Formula	Functional	H adsorption energy (HSE06) [eV]
(010) wurtzite-stannite Cu₂ZnSiS₄ surface	the study of adsorption in HSE06 (starting from r2SCAN's structures)	1.50